DFT results

At the r²SCAN on HSE06 geometries level, Tc on Al's site in wurtzite AlN (space group P63mc) (charge +1, spin 1/2, about Cs symmetry, nucleus: N with 1 Tc at 1.90 Å and 3 Al at 1.92 to 1.95 Å, 1.9 Å from the atom with the most spin) (remark: in a test radical the isotropic part was over 25% off the all-electron value) shows an a_iso(¹⁴N) of 2.54 MHz and an axial part b of the ¹⁴N hyperfine interaction (A∥ = a_iso + 2b) of 3.95 MHz.